{"compound": "Al5In3O12", "space_group": "P1", "method": "PBE+D3", "remark": "doubtful: it includes the strain energy of another functional's geometry", "energy of mixing ΔE_mix (reference states: In2O3 and Al2O3, both in space group Pbcn) [meV per atom]": 16.22}
{"compound": "Al3In5O12", "space_group": "P1", "method": "GGA-PBEsol", "remark": "doubtful: it includes the strain energy of another functional's geometry", "energy of mixing ΔE_mix (reference states: In2O3 and Al2O3, both in space group Pbcn) [meV per atom]": 15.09}